Computed values

According to OFR2, a neutral Ga vacancy (next to 4 P) in Ga8P3As2Sb3 (space group P3m1) (48-atom cell, from the pure elements) (remark: doubtful: it includes the strain energy of another functional's geometry) has an energy of formation of 3.89 eV.
At the PBEsol level, a neutral Nb vacancy (site 4 of 4) in Hf2Nb4CN5 (space group P3m1) (48-atom cell, from the pure elements) shows an energy of formation of 2.83 eV.
According to HSE06, neutral C on the Ni site in orthorhombic NiCN$_2$ (space group Cmcm) (32-atom supercell, referenced to the pure elements) (remark: doubtful: it includes the strain energy of another functional's geometry) has an energy of formation of 5.13 eV.
At the MACE-MPA-0 (machine-learned potential) level, neutral Rh on the Hf site (next to 9 Hf and 4 Rh) in tetragonal Hf$_4$RhCu (space group P4/mmm) (24-atom supercell, referenced to the pure elements) shows an energy of formation of -0.09 eV.
At the HSE06 level, a neutral Si vacancy (4-fold site) in YPtSi2 (space group P21/m) (32-atom cell, from the pure elements) (remark: doubtful: it includes the strain energy of another functional's geometry) shows an energy of formation of 1.61 eV.
At the r2SCAN+SOC level, a neutral Pt-on-Ge antisite (7-fold site) in Y2PtAl6Ge4 (space group R-3m) (52-atom cell, from the pure elements) (remark: doubtful: it includes the strain energy of another functional's geometry) shows an energy of formation of -1.17 eV.
At the PBEsol level, a neutral missing In atom (10-fold site) in tetragonal CaPd$_2$In$_7$ (space group I4/mmm) (30-atom supercell, referenced to the pure elements) shows an energy of formation of 2.03 eV.
At the PBEsol level, a neutral Al interstitial in La3CdAlS7 (space group P63) (24-atom cell, from the pure elements) shows an energy of formation of 2.20 eV.
According to BEEF-vdW, a neutral missing Au atom (next to 2 Au and 10 Cu) in monoclinic Au$_5$Cu$_7$ (space group C2/m) (Au-rich limit, 36-atom supercell) (remark: doubtful: it includes the strain energy of another functional's geometry) has an energy of formation of 0.54 eV.
At the SevenNet-l3i5 (machine-learned potential) level, a neutral missing O atom (next to 1 Zr) in rhombohedral La$_6$ZrO$_{12}$ (space group R$\bar{3}$) (38-atom supercell, referenced to the pure elements) shows an energy of formation of -0.67 eV.
According to LDA, a neutral Si-on-Cu antisite (next to 8 Cu and 2 Si) in CaCu11Si (space group P-1) (26-atom cell, from the pure elements) (remark: doubtful: it includes the strain energy of another functional's geometry) has an energy of formation of -0.04 eV.
According to PBEsol, a neutral missing Ni atom (next to 12 Ni) in cubic TaNi$_7$ (space group Fm$\bar{3}$m) (Ta-rich limit, 32-atom supercell) has an energy of formation of 1.75 eV.